First-principles data

r²SCAN gives MnCoAlB2 (Amm2) a cell volume per atom of 8.9 A^3/atom.